Computed values

- hexagonal Hg3AsS4Cl (P6_3mc): revTPSS energy of formation -0.23 eV per atom